DFT results

Calculations on LaBiOSe2 (space group P4/nmm) with r2SCAN+rVV10 yield a mass density of 6.97 g/cm3, an energy relative to competing phases of -6 meV atom⁻¹ and a cohesive energy per atom of 4.95 eV per atom.

Calculations on TlCuZrTe3 (space group Cmcm) with DFT (r2SCAN) yield a compression modulus of 32 GPa.

With DFT (r2SCAN), we obtain for HfZn (space group Cmcm) a magnetization M of 0.00 μB per atom.

With r2SCANh, we obtain for Bi17Sc6O33(BO3) (space group P1) (remark: with spin-orbit coupling) an energy relative to competing phases of 86 meV atom⁻¹.